crystal	symmetry	system	method	surface energy γ [J/m2]
tetragonal Ag2GeHgSe4	I-42m, No. 121	(102) facet	r2SCAN meta-GGA	0.29
tetragonal Al3Mn	I4/mmm, No. 139	(112) facet	r2SCAN meta-GGA	0.91